Calculated properties

Calculations on the gas-phase protolysis ReCl5 + N2H4 → Re(NH2NH)Cl4 + HCl with transition-state theory with Eckart tunneling on PW6B95-D3(BJ)//ωB97X-D3(BJ) (remark: the same calculation in ωB97M-V missed its lab check on rates; overstated, as the saddle lies below the reactants; strong spin-orbit coupling is left out) yield a log10 of the high-pressure-limit rate constant (cm³ molecule⁻¹ s⁻¹) at 100 °C of -9.7, a log10 of the high-pressure-limit rate constant (cm³ molecule⁻¹ s⁻¹) at 200 °C of -10.5, a log10 of the high-pressure-limit rate constant (cm³ molecule⁻¹ s⁻¹) at 300 °C of -11.2 and a log10 of the high-pressure-limit rate constant (cm³ molecule⁻¹ s⁻¹) at 400 °C of -11.6.

Calculations on the gas-phase proton-transfer ligand exchange between MoO2I2 and (CH3)2NNH2 forming MoO2(CH3N(CH3)NH)I + HI with transition-state theory with Eckart tunneling on PW6B95-D3(BJ)//ωB97X-D3(BJ) (remark: the same calculation in ωB97M-V missed its lab check on rates) yield a log10 of the high-pressure-limit rate constant (cm³ molecule⁻¹ s⁻¹) at 100 °C of -18.0, a log10 of the high-pressure-limit rate constant (cm³ molecule⁻¹ s⁻¹) at 200 °C of -17.6, a log10 of the high-pressure-limit rate constant (cm³ molecule⁻¹ s⁻¹) at 300 °C of -17.3 and a log10 of the high-pressure-limit rate constant (cm³ molecule⁻¹ s⁻¹) at 400 °C of -17.1.

Calculations on the gas-phase reaction Hf(CH3O)(MeCp)2(CH3) + cyclo[OSiH2OSiH2OSiH2] → Hf(OSiH2OSiH2OSiH2CH3)(CH3O)(MeCp)2 (second reactant: a molecular model of a siloxane ring of three Si; surface modeled: silica) with transition-state theory with Eckart tunneling on r2SCAN-D4//ωB97X-D3(BJ) (remark: not checked against measurements; part of the path wasn't followed, so the barrier may be higher) yield a log10 of the high-pressure-limit rate constant (cm³ molecule⁻¹ s⁻¹) at 100 °C of -30.3, a log10 of the high-pressure-limit rate constant (cm³ molecule⁻¹ s⁻¹) at 200 °C of -27.4, a log10 of the high-pressure-limit rate constant (cm³ molecule⁻¹ s⁻¹) at 300 °C of -25.5 and a log10 of the high-pressure-limit rate constant (cm³ molecule⁻¹ s⁻¹) at 400 °C of -24.1.

Calculations on the gas-phase conversion of Ga(C2H5)2(NH2) to Ga(C2H5)(NH2)2 via protonolysis by NH3 with release of C2H6 with transition-state theory with Eckart tunneling on r2SCAN-D4//ωB97X-D3(BJ) (remark: the same calculation in ωB97M-V missed its lab check on rates) yield a log10 of the high-pressure-limit rate constant (cm³ molecule⁻¹ s⁻¹) at 100 °C of -23.1, a log10 of the high-pressure-limit rate constant (cm³ molecule⁻¹ s⁻¹) at 200 °C of -21.1, a log10 of the high-pressure-limit rate constant (cm³ molecule⁻¹ s⁻¹) at 300 °C of -19.7 and a log10 of the high-pressure-limit rate constant (cm³ molecule⁻¹ s⁻¹) at 400 °C of -18.7.

With transition-state theory with Eckart tunneling on ωB97M-V//ωB97X-D3(BJ), we obtain for the gas-phase oxidative addition Cu(hfac) + H2O → CuH(hfac)(OH) (hfac: hexafluoroacetylacetonate) (remark: this method missed its lab check on rates; in ωB97M-V at 300 °C it's limited by the product's own Gibbs energy, so only an upper bound; a species has a lower, rearranged form; may be far slower at low pressure) a log10 of the high-pressure-limit rate constant (cm³ molecule⁻¹ s⁻¹) at 100 °C of -31.4, a log10 of the high-pressure-limit rate constant (cm³ molecule⁻¹ s⁻¹) at 200 °C of -27.6, a log10 of the high-pressure-limit rate constant (cm³ molecule⁻¹ s⁻¹) at 300 °C of -25.1 and a log10 of the high-pressure-limit rate constant (cm³ molecule⁻¹ s⁻¹) at 400 °C of -23.3.

With transition-state theory with Eckart tunneling on PW6B95-D3(BJ)//ωB97X-D3(BJ), we obtain for the gas-phase protolysis SiHCl3 + PH3 → PH2SiHCl2 + HCl (remark: the same calculation in ωB97M-V missed its lab check on rates) a log10 of the high-pressure-limit rate constant (cm³ molecule⁻¹ s⁻¹) at 100 °C of -35.2, a log10 of the high-pressure-limit rate constant (cm³ molecule⁻¹ s⁻¹) at 200 °C of -30.5, a log10 of the high-pressure-limit rate constant (cm³ molecule⁻¹ s⁻¹) at 300 °C of -27.4 and a log10 of the high-pressure-limit rate constant (cm³ molecule⁻¹ s⁻¹) at 400 °C of -25.2.

With transition-state theory with Eckart tunneling on PBE0-D3(BJ)//ωB97X-D3(BJ), we obtain for the vapor-phase conversion of GeH4 and TiCl4 into GeH3Cl and TiHCl3 by exchange of ligands (remark: not checked against measurements) a log10 of the high-pressure-limit rate constant (cm³ molecule⁻¹ s⁻¹) at 100 °C of -31.6, a log10 of the high-pressure-limit rate constant (cm³ molecule⁻¹ s⁻¹) at 200 °C of -27.6, a log10 of the high-pressure-limit rate constant (cm³ molecule⁻¹ s⁻¹) at 300 °C of -25.0 and a log10 of the high-pressure-limit rate constant (cm³ molecule⁻¹ s⁻¹) at 400 °C of -23.1.

With transition-state theory with Eckart tunneling on PBE0-D3(BJ)//ωB97X-D3(BJ), we obtain for the gas-phase protolysis Ta(CH3O)2(NH2)3 + NH3 → Ta(CH3O)(NH2)4 + CH3OH (remark: the same calculation in ωB97M-V missed its lab check on rates) a log10 of the high-pressure-limit rate constant (cm³ molecule⁻¹ s⁻¹) at 100 °C of -20.9, a log10 of the high-pressure-limit rate constant (cm³ molecule⁻¹ s⁻¹) at 200 °C of -19.5, a log10 of the high-pressure-limit rate constant (cm³ molecule⁻¹ s⁻¹) at 300 °C of -18.5 and a log10 of the high-pressure-limit rate constant (cm³ molecule⁻¹ s⁻¹) at 400 °C of -17.8.

Calculations on the addition reaction OsO4 + H2S → OsO3(OH)(SH) in the gas phase with transition-state theory with Eckart tunneling on PBE0-D3(BJ)//ωB97X-D3(BJ) (remark: not checked against measurements; may be far slower at low pressure) yield a log10 of the high-pressure-limit rate constant (cm³ molecule⁻¹ s⁻¹) at 100 °C of -26.7, a log10 of the high-pressure-limit rate constant (cm³ molecule⁻¹ s⁻¹) at 200 °C of -23.9, a log10 of the high-pressure-limit rate constant (cm³ molecule⁻¹ s⁻¹) at 300 °C of -21.9 and a log10 of the high-pressure-limit rate constant (cm³ molecule⁻¹ s⁻¹) at 400 °C of -20.5.

Calculations on the gas-phase ligand exchange Pt(MeCp)(CH3)3 + TiCl4 → Pt(MeCp)(CH3)2Cl + Ti(CH3)Cl3 with transition-state theory with Eckart tunneling on PBE0-D3(BJ)//ωB97X-D3(BJ) (remark: not checked against measurements) yield a log10 of the high-pressure-limit rate constant (cm³ molecule⁻¹ s⁻¹) at 100 °C of -38.9, a log10 of the high-pressure-limit rate constant (cm³ molecule⁻¹ s⁻¹) at 200 °C of -34.0, a log10 of the high-pressure-limit rate constant (cm³ molecule⁻¹ s⁻¹) at 300 °C of -30.8 and a log10 of the high-pressure-limit rate constant (cm³ molecule⁻¹ s⁻¹) at 400 °C of -28.5.

With transition-state theory with Eckart tunneling on CCSD(T)//ωB97X-D3(BJ), we obtain for the gas-phase conversion of NbF5 to NbBrF4 via protonolysis by HBr with release of HF (remark: the same calculation in ωB97M-V missed its lab check on rates; its basis overbinds saddles with such heavy atoms, so the barrier is probably too low) a log10 of the high-pressure-limit rate constant (cm³ molecule⁻¹ s⁻¹) at 100 °C of -17.2, a log10 of the high-pressure-limit rate constant (cm³ molecule⁻¹ s⁻¹) at 200 °C of -16.3, a log10 of the high-pressure-limit rate constant (cm³ molecule⁻¹ s⁻¹) at 300 °C of -15.7 and a log10 of the high-pressure-limit rate constant (cm³ molecule⁻¹ s⁻¹) at 400 °C of -15.2.

With transition-state theory with Eckart tunneling on PBE0-D3(BJ)//ωB97X-D3(BJ), we obtain for the protolytic ligand substitution of MoF6(g) with CH3C(O)OH(g) that produces Mo(CH3C(O)O)F5(g) and releases HF(g) (remark: the same calculation in ωB97M-V missed its lab check on rates) a log10 of the high-pressure-limit rate constant (cm³ molecule⁻¹ s⁻¹) at 100 °C of -19.3, a log10 of the high-pressure-limit rate constant (cm³ molecule⁻¹ s⁻¹) at 200 °C of -18.2, a log10 of the high-pressure-limit rate constant (cm³ molecule⁻¹ s⁻¹) at 300 °C of -17.5 and a log10 of the high-pressure-limit rate constant (cm³ molecule⁻¹ s⁻¹) at 400 °C of -17.0.

Calculations on the gas-phase abstraction Pt(CH3)2(cod) + O → Pt(CH2)(CH3)(cod) + OH (cod: 1,5-cyclooctadiene) with transition-state theory with Eckart tunneling on PBE0-D3(BJ)//ωB97X-D3(BJ) (remark: not checked against measurements) yield a log10 of the high-pressure-limit rate constant (cm³ molecule⁻¹ s⁻¹) at 100 °C of -10.5, a log10 of the high-pressure-limit rate constant (cm³ molecule⁻¹ s⁻¹) at 200 °C of -10.8, a log10 of the high-pressure-limit rate constant (cm³ molecule⁻¹ s⁻¹) at 300 °C of -11.0 and a log10 of the high-pressure-limit rate constant (cm³ molecule⁻¹ s⁻¹) at 400 °C of -11.1.

Calculations on the gas-phase conversion of GeCl4 to GeCl3NHC(CH3)3 via protonolysis by (CH3)3CNH2 with release of HCl with transition-state theory with Eckart tunneling on PBE0-D3(BJ)//ωB97X-D3(BJ) (remark: the same calculation in ωB97M-V missed its lab check on rates) yield a log10 of the high-pressure-limit rate constant (cm³ molecule⁻¹ s⁻¹) at 100 °C of -20.4, a log10 of the high-pressure-limit rate constant (cm³ molecule⁻¹ s⁻¹) at 200 °C of -19.3, a log10 of the high-pressure-limit rate constant (cm³ molecule⁻¹ s⁻¹) at 300 °C of -18.6 and a log10 of the high-pressure-limit rate constant (cm³ molecule⁻¹ s⁻¹) at 400 °C of -18.1.

Calculations on the gas-phase protolysis SiF3OCH3 + CH3OH → SiF2(OCH3)2 + HF with transition-state theory with Eckart tunneling on r2SCAN-D4//ωB97X-D3(BJ) (remark: the same calculation in ωB97M-V missed its lab check on rates) yield a log10 of the high-pressure-limit rate constant (cm³ molecule⁻¹ s⁻¹) at 100 °C of -24.9, a log10 of the high-pressure-limit rate constant (cm³ molecule⁻¹ s⁻¹) at 200 °C of -22.8, a log10 of the high-pressure-limit rate constant (cm³ molecule⁻¹ s⁻¹) at 300 °C of -21.4 and a log10 of the high-pressure-limit rate constant (cm³ molecule⁻¹ s⁻¹) at 400 °C of -20.4.

With transition-state theory with Eckart tunneling on r2SCAN-D4//ωB97X-D3(BJ), we obtain for the gas-phase protolysis Hf(N(CH3)2)3Cp + CH3OH → Hf(N(CH3)2)2(CH3O)Cp + HN(CH3)2 (remark: the same calculation in ωB97M-V missed its lab check on rates; a lower saddle may exist; overstated, as the saddle lies below the reactants) a log10 of the high-pressure-limit rate constant (cm³ molecule⁻¹ s⁻¹) at 100 °C of -12.7, a log10 of the high-pressure-limit rate constant (cm³ molecule⁻¹ s⁻¹) at 200 °C of -13.3, a log10 of the high-pressure-limit rate constant (cm³ molecule⁻¹ s⁻¹) at 300 °C of -13.7 and a log10 of the high-pressure-limit rate constant (cm³ molecule⁻¹ s⁻¹) at 400 °C of -13.9.